First-principles data

| Crystal | Case | Theory | Remark | Result |
|---|---|---|---|---|
| partially F-substituted Si(100)-(2×1):Cl (one Cl per dimer atom, 3.4 Cl nm⁻² exchanged for F) | 1.18 nm² cell | r2SCAN+rVV10 | from a provisional projection | mean ICOHP of the intact back bonds to Si before the modification (surface Si bonded to 1 F of the added atoms) -5.29 eV; mean ICOHP of the intact back bonds to Si after the modification (surface Si bonded to 1 F of the added atoms) -5.43 eV |
| α-quartz SiO$_{2}$(0001) slab with 3.5 HCl adsorbed per nm² of its initially bare, Si–O–Si-bridged face | 1.44 nm² cell | r2SCAN+rVV10 | a rebuilt layer, which a real surface needn't reach; from a provisional projection | mean ICOHP of the intact back bonds to Si before the modification (surface O bonded to 1 H of the added atoms) -9.07 eV; mean ICOHP of the intact back bonds to Si after the modification (surface O bonded to 1 H of the added atoms) -9.11 eV |